DFT results

amorphous InGaZnO4 bearing 6.9 OH groups per square nanometer, surface Zn atom (bonded to 4 O; 2.5 Å below the adsorbate-free surface's top heavy atom) beside the adsorbed product of the step O-In(acac)2* + H2O → O-In(OH)(acac)* + Hacac (earlier: In(acac)3 binds at O-H and loses acac as Hacac), coverage 0.86 × 10¹⁴ cm⁻² by r2SCAN ΔSCF on r2SCAN+rVV10 geometries (remark: its lab check passed, but had no case like this; one small patch, and a learned potential made the glass; the surface is metastable, as it has a lower form; its calibration, in a metal, may not carry over; the product may have lower forms) -> core-level Zn 2p3/2 binding energy (from the vacuum level of the adsorbate-free surface, calibrated to one measured line) 1025.87 eV
bilayer of GaSe-type GaInSe2 (Se-Ga-In-Se from the bottom) on SnSe2 sliding from AbC AccA to AbC BaaB stacking, stacking order: bottom → top, anions: uppercase, in-plane lattices: strained to match by optB86b-vdW (remark: not checked against measurements) -> lattice constant 3.862 Å, change in the electrostatic potential step (vacuum above minus below) -95.3 mV, switchable 2D polarization (half the magnitude of the change in the vertical dipole per area) 0.422 pC/m